First-principles data

Q: What does HSE06 give for an O vacancy with added 2 H near the interface of monoclinic HfO2(001) on amorphous SiO2 (5.9 Å into the monoclinic HfO2 from interface 1) (remark: one site in one model; the passivant doesn't stay bonded at the defect; this method missed its lab check)?
A: The Fermi-contact term A_iso for Hf-177, atom of highest spin density, q = +3 is 152.5 MHz.